First-principles data

- a free-standing (011) film of 8 cation layers cut from polar orthorhombic (Pca21) Hf0.5Zr0.5O2, polar axis c, Hf and Zr in alternate planes, with 3 × (O replaced by 2 F) on each face per 37 Å² cell: r2SCAN+rVV10 (remark: not checked against measurements; includes the effect of the field from its faces' net charge) energy relative to the bulk monoclinic (P21/c) phase and free HF and H2O at 0 K -181.8 meV per cation